Mo<sub>8</sub>O<sub>15</sub> [Pmm2] | r2SCAN+U | volume 12.1 Å³/atom